Experimentally, CeN (Fm-3m) has a band gap of 0 eV (a metal, no gap). We ran PBE on B1 CeN and found that its calculated band gap is 0.00 eV.
We ran HSE06 on rhombohedral F6 Hg2 Sn1 (R-3) and found that its calculated band gap is 3.73 eV.
When LiTlO2 (P3m1) is calculated with HSE06, the calculated band gap is 2.12 eV.
We ran r2SCAN+rVV10 on cubic ordered Cs0.75Rb0.25I (Pm-3m) and found that its calculated band gap is 4.38 eV.